Relaxed structures from a DFT study of Fe on Si's site at the C core of the Lomer edge dislocation in SiC (F-43m)

They can include metastable forms and reference structures, such as a clean host or a free molecule. Learned potentials proposed many of the starting structures, and made any amorphous part.

The defect in the dipole's cell (C280FeSi279, charge +2, net moment 2 μB), relaxed in r2SCAN:
560
Lattice="15.3561 -15.482 -1.5404 15.3562 15.482 1.5401 0 0 12.3218" pbc="T T T"
Si 15.293 -13.823 0
C 16.945 -12.727 0
C 13.877 -12.646 0
Si 15.745 -9.396 0
Si 18.823 -9.446 0
Si 12.739 -9.307 0
Si 9.733 -9.188 0
C 20.428 -8.357 0
C 14.275 -8.261 0
C 17.309 -8.306 0
C 8.19 -8.19 0
C 11.272 -8.2 0
Si 6.648 -5.154 0
Si 9.726 -5.153 0
Si 12.735 -5.065 0
Si 15.729 -4.987 0
Si 18.814 -4.954 0
Si 21.959 -4.89 0
Si 25.12 -4.889 -0.001
C 8.187 -4.172 0
C 5.177 -4.055 0
C 11.197 -4.054 0
C 14.165 -3.903 0
C 17.214 -3.86 0
C 20.336 -3.795 -0.001
C 26.747 -3.793 -0.001
C 23.54 -3.696 0
Si 7.035 -1.034 0
Si 9.337 -1.034 0
Si 4.172 -0.675 0
Si 12.199 -0.674 0
Si 1.12 -0.583 0.001
Si 15.251 -0.582 0
Si 18.352 -0.52 -0.001
Si 28.732 -0.521 0.001
Si 21.522 -0.394 -0.004
Si 25.565 -0.387 0.009
C 15.05 -14.906 1.54
Si 14.069 -11.56 1.547
Si 17.117 -11.633 1.541
C 18.751 -10.564 1.54
C 15.655 -10.491 1.54
C 12.678 -10.365 1.543
Si 8.188 -7.171 1.541
Si 11.274 -7.175 1.542
Si 14.287 -7.19 1.541
Si 17.321 -7.194 1.54
Si 20.43 -7.21 1.54
Si 23.542 -7.215 1.54
C 6.641 -6.173 1.54
C 9.734 -6.171 1.541
C 12.778 -6.113 1.541
C 15.787 -6.081 1.54
C 18.864 -6.078 1.54
C 21.985 -6.04 1.54
Si 8.186 -3.168 1.541
Si 5.249 -3.012 1.54
Si 11.124 -3.01 1.54
Si 14.04 -2.818 1.54
Si 17.091 -2.76 1.54
Si 20.242 -2.68 1.54
Si 26.841 -2.683 1.54
Si 23.531 -2.556 1.54
C 6.769 -2.044 1.54
C 9.602 -2.044 1.54
C 3.925 -1.756 1.54
C 12.447 -1.755 1.54
C 15.467 -1.669 1.54
C 18.559 -1.613 1.54
C 28.523 -1.612 1.54
C 21.767 -1.485 1.54
C 25.316 -1.484 1.54
Si 6.227 1.436 1.54
Si 10.145 1.436 1.54
Si 3.035 1.597 1.54
Si 13.336 1.598 1.54
Si 16.433 1.659 1.54
Si 19.465 1.746 1.54
Si 27.62 1.743 1.54
Fe 24.892 1.946 1.54
Si 22.308 2.039 1.54
C 8.185 2.409 1.54
C 4.767 2.654 1.54
C 11.603 2.655 1.54
C 14.779 2.754 1.54
C 17.848 2.823 1.54
C 20.767 3.029 1.54
C 26.37 3.1 1.54
C 23.639 3.294 1.54
Si 6.619 5.94 1.54
Si 9.754 5.94 1.54
Si 12.907 6.035 1.54
Si 15.99 6.081 1.54
Si 19 6.161 1.54
Si 22.012 6.28 1.54
C 8.186 7.107 1.54
C 11.301 7.126 1.54
C 14.423 7.174 1.54
C 17.462 7.213 1.54
C 20.47 7.27 1.54
Si 18.997 10.413 1.541
Si 12.915 10.526 1.54
Si 16.002 10.491 1.54
C 14.515 11.621 1.541
C 17.565 11.576 1.541
Si 15.313 -13.821 3.083
C 13.909 -12.654 3.081
C 16.96 -12.727 3.081
Si 15.746 -9.395 3.082
Si 18.824 -9.445 3.081
Si 12.739 -9.306 3.088
Si 9.731 -9.186 3.091
C 20.428 -8.357 3.08
C 14.276 -8.261 3.081
C 17.31 -8.306 3.08
C 8.188 -8.19 3.081
C 11.272 -8.199 3.083
Si 6.648 -5.155 3.081
Si 9.725 -5.153 3.081
Si 12.734 -5.064 3.081
Si 15.729 -4.987 3.081
Si 18.814 -4.954 3.081
Si 21.959 -4.89 3.081
Si 25.12 -4.89 3.081
C 8.186 -4.173 3.081
C 5.176 -4.056 3.08
C 11.197 -4.054 3.081
C 14.165 -3.903 3.081
C 17.214 -3.86 3.081
C 20.336 -3.795 3.081
C 26.747 -3.793 3.081
C 23.54 -3.696 3.081
Si 7.035 -1.034 3.081
Si 9.337 -1.034 3.081
Si 4.172 -0.675 3.081
Si 12.199 -0.674 3.08
Si 1.12 -0.583 3.081
Si 15.251 -0.582 3.08
Si 18.352 -0.52 3.081
Si 28.732 -0.521 3.08
Si 21.522 -0.394 3.085
Si 25.565 -0.387 3.072
C 5.889 0.378 3.081
C 10.481 0.378 3.081
C 2.787 0.515 3.081
C 13.582 0.515 3.081
C 16.674 0.575 3.081
C 19.775 0.665 3.082
C 27.302 0.672 3.081
C 22.747 1.031 3.102
C 24.277 1.022 3.14
Si 8.186 3.574 3.08
Si 4.902 3.759 3.081
Si 11.472 3.759 3.081
Si 14.615 3.847 3.081
Si 17.667 3.913 3.081
Si 20.622 4.095 3.082
Si 26.477 4.129 3.108
Si 23.576 4.295 3.105
C 6.592 4.78 3.08
C 9.78 4.78 3.08
C 12.978 4.918 3.08
C 16.078 4.987 3.08
C 19.07 5.099 3.077
C 22.034 5.253 3.069
C 25.08 5.286 3.086
Si 11.298 8.272 3.081
Si 14.41 8.285 3.08
Si 17.447 8.285 3.08
Si 20.462 8.299 3.079
C 9.742 9.443 3.08
C 12.865 9.404 3.081
C 15.945 9.398 3.08
C 18.956 9.363 3.08
Si 14.638 12.72 3.081
Si 17.69 12.661 3.081
C 16.261 13.813 3.081
C 15.062 -14.907 4.621
Si 14.076 -11.561 4.623
Si 17.121 -11.632 4.621
C 18.755 -10.563 4.621
C 15.66 -10.49 4.621
C 12.678 -10.371 4.622
Si 8.186 -7.173 4.622
Si 11.273 -7.174 4.623
Si 14.287 -7.189 4.622
Si 17.322 -7.194 4.621
Si 20.431 -7.21 4.621
Si 23.542 -7.215 4.621
C 6.639 -6.173 4.62
C 9.733 -6.172 4.621
C 12.778 -6.113 4.621
C 15.787 -6.08 4.621
C 18.864 -6.078 4.621
C 21.986 -6.039 4.621
Si 8.186 -3.168 4.621
Si 5.249 -3.012 4.621
Si 11.123 -3.01 4.621
Si 14.04 -2.818 4.621
Si 17.092 -2.76 4.621
Si 20.243 -2.677 4.623
Si 26.839 -2.674 4.618
Si 23.53 -2.55 4.621
C 6.769 -2.045 4.621
C 9.602 -2.044 4.621
C 3.925 -1.756 4.621
C 12.446 -1.755 4.621
C 15.466 -1.668 4.621
C 18.559 -1.613 4.621
C 28.523 -1.61 4.62
C 21.765 -1.486 4.624
C 25.309 -1.473 4.621
Si 6.231 1.436 4.621
Si 10.143 1.436 4.621
Si 3.044 1.597 4.622
Si 13.33 1.598 4.621
Si 16.418 1.66 4.622
Si 19.435 1.753 4.624
Si 27.653 1.759 4.629
Si 22.247 2.094 4.64
C 8.185 2.408 4.621
C 4.773 2.654 4.621
C 11.599 2.655 4.621
C 14.769 2.755 4.621
C 17.822 2.825 4.621
C 20.702 3.045 4.621
C 26.387 3.05 4.624
C 23.544 3.321 4.627
Si 6.619 5.94 4.621
Si 9.753 5.94 4.621
Si 12.906 6.035 4.621
Si 15.988 6.082 4.62
Si 18.998 6.16 4.619
Si 22.01 6.277 4.621
C 8.186 7.107 4.621
C 11.301 7.126 4.621
C 14.422 7.174 4.62
C 17.46 7.213 4.619
C 20.468 7.268 4.615
Si 18.997 10.412 4.62
Si 12.914 10.526 4.621
Si 16.001 10.491 4.621
C 14.515 11.621 4.621
C 17.565 11.576 4.62
Si 24.84 2.107 4.654
Si 15.316 -13.82 6.161
C 13.913 -12.653 6.161
C 16.963 -12.726 6.161
Si 15.747 -9.395 6.161
Si 18.825 -9.445 6.161
Si 12.74 -9.31 6.161
Si 9.73 -9.195 6.161
C 20.429 -8.356 6.161
C 14.276 -8.262 6.161
C 17.31 -8.306 6.161
C 8.187 -8.192 6.161
C 11.271 -8.202 6.161
Si 6.647 -5.155 6.161
Si 9.725 -5.153 6.161
Si 12.735 -5.064 6.161
Si 15.729 -4.986 6.161
Si 18.815 -4.953 6.161
Si 21.961 -4.888 6.161
Si 25.119 -4.887 6.161
C 8.185 -4.173 6.161
C 5.176 -4.056 6.161
C 11.196 -4.054 6.161
C 14.165 -3.902 6.161
C 17.214 -3.86 6.161
C 20.336 -3.795 6.162
C 26.744 -3.789 6.16
C 23.541 -3.694 6.161
Si 7.036 -1.035 6.161
Si 9.336 -1.035 6.161
Si 4.176 -0.675 6.161
Si 12.198 -0.674 6.161
Si 1.126 -0.583 6.162
Si 15.249 -0.582 6.161
Si 18.35 -0.518 6.162
Si 28.736 -0.517 6.162
Si 21.538 -0.374 6.163
Si 25.545 -0.371 6.166
C 5.892 0.378 6.161
C 10.48 0.378 6.161
C 2.793 0.515 6.161
C 13.579 0.516 6.161
C 16.668 0.575 6.161
C 19.765 0.669 6.162
C 27.321 0.672 6.161
C 22.733 1.056 6.164
C 24.346 1.054 6.167
Si 8.186 3.574 6.161
Si 4.904 3.759 6.161
Si 11.469 3.759 6.161
Si 14.609 3.848 6.161
Si 17.657 3.916 6.162
Si 20.605 4.104 6.164
Si 26.483 4.112 6.17
Si 23.544 4.3 6.17
C 6.593 4.78 6.161
C 9.779 4.78 6.161
C 12.974 4.919 6.161
C 16.07 4.99 6.161
C 19.056 5.106 6.161
C 22.014 5.269 6.16
C 25.075 5.273 6.162
Si 11.297 8.272 6.161
Si 14.409 8.285 6.161
Si 17.446 8.285 6.16
Si 20.461 8.296 6.159
C 9.742 9.444 6.161
C 12.864 9.405 6.161
C 15.945 9.398 6.16
C 18.955 9.362 6.159
Si 14.637 12.721 6.161
Si 17.69 12.661 6.161
C 16.262 13.813 6.161
C 15.062 -14.907 7.701
Si 14.076 -11.561 7.699
Si 17.121 -11.632 7.701
C 18.755 -10.563 7.701
C 15.66 -10.49 7.701
C 12.678 -10.371 7.701
Si 8.186 -7.173 7.7
Si 11.273 -7.174 7.699
Si 14.287 -7.189 7.7
Si 17.322 -7.194 7.701
Si 20.431 -7.209 7.701
Si 23.542 -7.214 7.701
C 6.639 -6.173 7.702
C 9.733 -6.171 7.701
C 12.778 -6.113 7.701
C 15.787 -6.08 7.701
C 18.864 -6.078 7.701
C 21.986 -6.039 7.701
Si 8.186 -3.169 7.701
Si 5.249 -3.012 7.701
Si 11.123 -3.01 7.701
Si 14.039 -2.818 7.701
Si 17.092 -2.759 7.701
Si 20.248 -2.673 7.701
Si 26.836 -2.671 7.701
Si 23.537 -2.545 7.701
C 6.769 -2.045 7.701
C 9.602 -2.045 7.701
C 3.927 -1.757 7.701
C 12.446 -1.755 7.701
C 15.466 -1.669 7.701
C 18.559 -1.612 7.701
C 28.526 -1.611 7.701
C 21.768 -1.483 7.701
C 25.316 -1.481 7.701
Si 6.232 1.436 7.701
Si 10.142 1.436 7.701
Si 3.046 1.598 7.701
Si 13.328 1.598 7.701
Si 16.416 1.661 7.701
Si 19.434 1.756 7.701
Si 27.654 1.759 7.701
Si 22.251 2.09 7.701
Si 24.835 2.097 7.701
C 8.185 2.408 7.701
C 4.775 2.655 7.701
C 11.598 2.655 7.701
C 14.766 2.756 7.701
C 17.818 2.827 7.701
C 20.701 3.046 7.701
C 26.387 3.049 7.701
C 23.543 3.322 7.701
Si 6.62 5.941 7.701
Si 9.753 5.941 7.701
Si 12.904 6.036 7.702
Si 15.984 6.083 7.702
Si 18.992 6.165 7.701
Si 22.001 6.282 7.701
C 8.186 7.108 7.701
C 11.299 7.127 7.702
C 14.419 7.176 7.702
C 17.456 7.216 7.701
C 20.461 7.274 7.701
Si 18.997 10.41 7.701
Si 12.913 10.53 7.7
Si 16.001 10.491 7.701
C 14.515 11.622 7.701
C 17.566 11.575 7.701
Si 15.313 -13.821 9.24
C 13.909 -12.654 9.242
C 16.96 -12.727 9.241
Si 15.746 -9.395 9.241
Si 18.824 -9.445 9.241
Si 12.739 -9.306 9.235
Si 9.731 -9.186 9.231
C 20.428 -8.357 9.242
C 14.276 -8.261 9.241
C 17.31 -8.306 9.242
C 8.188 -8.19 9.241
C 11.272 -8.199 9.24
Si 6.648 -5.155 9.242
Si 9.725 -5.153 9.241
Si 12.734 -5.064 9.241
Si 15.729 -4.987 9.241
Si 18.815 -4.953 9.241
Si 21.961 -4.888 9.241
Si 25.119 -4.887 9.242
C 8.186 -4.173 9.242
C 5.176 -4.056 9.242
C 11.197 -4.054 9.242
C 14.165 -3.903 9.242
C 17.214 -3.86 9.241
C 20.336 -3.795 9.24
C 26.744 -3.789 9.243
C 23.541 -3.694 9.242
Si 7.036 -1.035 9.241
Si 9.336 -1.035 9.242
Si 4.176 -0.675 9.241
Si 12.198 -0.674 9.241
Si 1.126 -0.583 9.241
Si 15.249 -0.582 9.241
Si 18.35 -0.518 9.24
Si 28.736 -0.517 9.24
Si 21.538 -0.374 9.239
Si 25.545 -0.371 9.237
C 5.892 0.378 9.242
C 10.48 0.378 9.242
C 2.793 0.515 9.242
C 13.579 0.516 9.241
C 16.668 0.575 9.241
C 19.765 0.67 9.241
C 27.321 0.672 9.241
C 22.733 1.056 9.239
C 24.346 1.054 9.236
Si 8.186 3.574 9.242
Si 4.904 3.759 9.242
Si 11.469 3.759 9.242
Si 14.609 3.848 9.241
Si 17.657 3.916 9.241
Si 20.605 4.104 9.239
Si 26.483 4.112 9.233
Si 23.544 4.3 9.232
C 6.593 4.78 9.242
C 9.779 4.78 9.242
C 12.974 4.919 9.242
C 16.071 4.99 9.242
C 19.056 5.106 9.242
C 22.014 5.269 9.242
C 25.075 5.273 9.241
Si 11.296 8.273 9.242
Si 14.408 8.287 9.242
Si 17.445 8.285 9.243
Si 20.461 8.297 9.243
C 9.742 9.445 9.242
C 12.863 9.407 9.242
C 15.944 9.399 9.242
C 18.955 9.362 9.243
Si 14.638 12.722 9.242
Si 17.691 12.661 9.241
C 16.264 13.812 9.241
Si 24.84 2.107 10.748
C 15.05 -14.906 10.782
Si 14.069 -11.56 10.776
Si 17.117 -11.633 10.781
C 18.751 -10.564 10.782
C 15.655 -10.491 10.782
C 12.678 -10.365 10.78
Si 8.188 -7.171 10.781
Si 11.274 -7.175 10.781
Si 14.287 -7.19 10.781
Si 17.322 -7.194 10.782
Si 20.431 -7.21 10.782
Si 23.542 -7.215 10.782
C 6.641 -6.173 10.782
C 9.734 -6.171 10.782
C 12.778 -6.113 10.782
C 15.787 -6.081 10.782
C 18.864 -6.078 10.781
C 21.986 -6.039 10.781
Si 8.186 -3.168 10.782
Si 5.249 -3.012 10.782
Si 11.124 -3.01 10.782
Si 14.04 -2.818 10.782
Si 17.091 -2.76 10.781
Si 20.243 -2.677 10.779
Si 26.839 -2.674 10.784
Si 23.53 -2.549 10.781
C 6.769 -2.045 10.782
C 9.602 -2.044 10.782
C 3.926 -1.756 10.782
C 12.446 -1.755 10.782
C 15.466 -1.668 10.782
C 18.559 -1.613 10.781
C 28.523 -1.609 10.783
C 21.765 -1.486 10.779
C 25.309 -1.473 10.781
Si 6.231 1.436 10.782
Si 10.143 1.436 10.782
Si 3.044 1.597 10.781
Si 13.329 1.598 10.782
Si 16.418 1.66 10.781
Si 19.435 1.753 10.778
Si 27.653 1.759 10.774
Si 22.246 2.094 10.763
C 8.185 2.408 10.782
C 4.773 2.654 10.782
C 11.599 2.655 10.782
C 14.769 2.755 10.782
C 17.822 2.825 10.781
C 20.702 3.045 10.781
C 26.387 3.05 10.778
C 23.544 3.321 10.775
Si 6.619 5.94 10.782
Si 9.753 5.94 10.782
Si 12.906 6.036 10.782
Si 15.988 6.082 10.782
Si 18.998 6.16 10.784
Si 22.01 6.277 10.782
C 8.186 7.107 10.782
C 11.3 7.126 10.782
C 14.421 7.175 10.782
C 17.46 7.214 10.784
C 20.468 7.268 10.787
Si 18.997 10.412 10.783
Si 12.913 10.53 10.783
Si 16.001 10.492 10.782
C 14.515 11.622 10.783
C 17.566 11.576 10.782
C 5.889 0.378 12.322
C 10.481 0.378 12.322
C 2.787 0.515 12.322
C 13.582 0.515 12.322
C 16.674 0.574 12.322
C 19.775 0.665 12.32
C 27.302 0.672 12.321
C 22.747 1.031 12.3
C 24.277 1.022 12.263
Si 8.186 3.574 12.322
Si 4.902 3.759 12.322
Si 11.471 3.759 12.322
Si 14.615 3.847 12.322
Si 17.667 3.913 12.322
Si 20.622 4.095 12.32
Si 26.477 4.129 12.294
Si 23.576 4.295 12.298
C 6.592 4.78 12.322
C 9.78 4.78 12.322
C 12.978 4.918 12.322
C 16.078 4.988 12.323
C 19.07 5.099 12.326
C 22.034 5.253 12.333
C 25.08 5.286 12.317
Si 11.298 8.272 12.322
Si 14.41 8.285 12.322
Si 17.447 8.285 12.323
Si 20.462 8.299 12.324
C 9.742 9.444 12.322
C 12.865 9.405 12.322
C 15.945 9.398 12.322
C 18.956 9.363 12.323
Si 14.637 12.721 12.323
Si 17.69 12.662 12.322
C 16.262 13.813 12.323
